Simulation summary

compound; symmetry; functional; remark; ΔE_f [eV per atom]; experimental value
B2CS; I-42d, No. 122; MACE-MPA-0+D3(BJ) (machine-learned potential); -; -0.2; -
Mg4SeSTe2; I-4; r2SCAN; -; -1.3; -
MgIn2Se2Te2; C2, No. 5; HSE06; -; -0.7; -
Fe7Co5Pd2; P4/mmm, No. 123; LDA; doubtful: it includes the strain energy of another functional's geometry; 0.1; -
InGa4P4Sb; Cm; optPBE-vdW; doubtful: it includes the strain energy of another functional's geometry; -0.3; -
MoCo3Si2Ge2; P1, No. 1; rMS-RPBEl; doubtful: it includes the strain energy of another functional's geometry; -0.3; -
La4InSnGe4; P4/m; HSE06; doubtful: it includes the strain energy of another functional's geometry; -0.9; -
Pb2Sn2TeSe3; Cm; SOGGA11; doubtful: it includes the strain energy of another functional's geometry; -0.4; -
MnFeB8; P2/m, No. 10; r2SCAN; -; -0.2; -
Hg2NI; P63/mmc; PET-OMat-S (machine-learned potential); -; 0.2; -
Li2CaAg2As2; R-3m, No. 166; PBEsol; -; -0.6; -
HfTiVS4Te2; Cm, No. 8; r2SCAN+D3(BJ); -; -1.2; -
ordered InAs0.2Sb0.8; Cm, No. 8; r2SCAN; -; -0.3; -
K2AlF6; P-3m1, No. 164; PET-MAD-S 1.6 (machine-learned potential); -; -3.1; -
AuSn2; C2/c; PET-OMAD-S (machine-learned potential); -; -0.1; AuSn2 (Pbca): formation enthalpy = -0.1466 eV/atom (298.15 K)
Fe2Co2Pd4As3P; Fmm2; AM05; doubtful: it includes the strain energy of another functional's geometry; -0.4; -
Hf2Ta2NbC5; I4/mmm, No. 139; r2SCAN; -; -0.9; -
Co12Cu3Pd; P-6m2, No. 187; r2SCAN; -; 0.1; -
Cd2Hg2SeTe3; P-4m2, No. 115; HSE06; -; -0.5; -
Ca3Au6Si2Ge4; Fmm2, No. 42; PBEsol; -; -0.5; -
CuGa2AsSe2; Cmc21; vdW-DF; doubtful: it includes the strain energy of another functional's geometry; -0.3; -
SrFe2OS2; Pmmn, No. 59; PBEsol; not the ground state; -1.2; -
W3Ir; Pm-3n, No. 223; PBEsol; -; 0.0; -
ordered CoAl1.5Ga0.5; Pn-3m, No. 224; HSE06; doubtful: it includes the strain energy of another functional's geometry; -0.1; -
FePt3Ni2; P-1, No. 2; HSE06; doubtful: it includes the strain energy of another functional's geometry; -0.4; -
Mg4IrPtIn2; P-6m2; r2SCAN; -; -0.5; -
ordered Ta1.5Nb1.5Pt; R32, No. 155; MS2; -; -0.4; -
UPO4Cl; Cmcm; MS-PBEl; doubtful: it includes the strain energy of another functional's geometry; -2.4; -
Ga2In6Sb5PAs2; Cm, No. 8; OFR2; doubtful: it includes the strain energy of another functional's geometry; -0.2; -
Ca2BiF; P2_1/c, No. 14; r2SCAN; -; -2.3; -
ScMn2Al5; I4/mmm; r2SCAN; -; -0.4; -
ordered Bi2Te1.5S1.5; Pmn2_1, No. 31; rev-vdW-DF2; -; -0.3; -